Simulation summary

ScCu₄P₂ [R-3m]
functional: MACE-MPA-0 (machine-learned potential)
lowest zone-center optical phonon frequency (negative if imaginary): 83.90 cm-1

Hf₂CrSi₂ [P4/mbm]
functional: GGA-PBEsol
lowest zone-center optical phonon frequency (negative if imaginary): 42.94 cm-1

Tl₃OAt [P6₃/mmc]
functional: GGA-PBEsol
lowest zone-center optical phonon frequency (negative if imaginary): 22.36 cm-1

Ru₂Ir₃Zn [P4/mmm]
functional: GGA-PBEsol
lowest zone-center optical phonon frequency (negative if imaginary): 76.60 cm-1

Ti₂TaNbC₄ [P4mm]
functional: MACE-MPA-0 (machine-learned potential)
lowest zone-center optical phonon frequency (negative if imaginary): 132.0 cm-1

PdNiAuIn₂ [P3m1]
functional: MACE-MPA-0 (machine-learned potential)
lowest zone-center optical phonon frequency (negative if imaginary): 39.63 cm-1

Hf2CuZn6 [P-3m1]
functional: GGA-PBEsol
lowest zone-center optical phonon frequency (negative if imaginary): 73.26 cm-1

AgCoF₄ [Cmmm]
functional: MACE-MPA-0 (machine-learned potential)
remark: not the ground state
lowest zone-center optical phonon frequency (negative if imaginary): 73.36 cm-1

Sr₂Ir₂CuSi₃ [Amm2]
functional: PET-OMat-S (machine-learned potential)
lowest zone-center optical phonon frequency (negative if imaginary): 91.74 cm-1

Ag3BrI2 [Imm2]
functional: PET-OMAD-S (machine-learned potential)
lowest zone-center optical phonon frequency (negative if imaginary): 19.65 cm-1

K₃In₂Br₅ [I4/mmm]
functional: PET-OMat-S (machine-learned potential)
lowest zone-center optical phonon frequency (negative if imaginary): 17.30 cm-1

As₂OS₂ [P1]
functional: rVV10
lowest zone-center optical phonon frequency (negative if imaginary): 49.33 cm-1